Within HSE06 with spin-orbit coupling where it matters, at 300 K, NdZnPO in R-3m (remark: without spin-orbit coupling) is found to have an n-type DOS effective mass m$_d$* at the HSE06 level of 3.02 m0.
Within HSE06 with spin-orbit coupling where it matters, at 300 K, sulvanite-type copper tantalum telluride is found to have an n-type DOS effective mass m$_d$* at the HSE06 level of 3.08 m0.
ZrTeSe2 in Pnma (carriers: both) was studied in HSE06 with spin-orbit coupling where it matters, at 300 K, where its n-type DOS effective mass m$_d$* at the HSE06 level equals 1.47 m0 and its m*$_{DOS}$,h (HSE06) equals 1.09 m0.
Within HSE06 with spin-orbit coupling where it matters, at 300 K, SiTeS in P21/c is found to have an n-type DOS effective mass m$_d$* at the HSE06 level of 1.90 m0.